{"formula": "Rb₂HfSb₂O₆", "sg": "C2/m", "xc": "r2SCAN+rVV10", "electron effective mass [m₀]": 1.10}
{"formula": "KCr₂Cl₆", "sg": "P3̄1m", "xc": "r2SCAN+U+rVV10", "closest Cr–Cl contact distance [Å]": 2.42, "closest K–Cl contact distance [Å]": 3.07}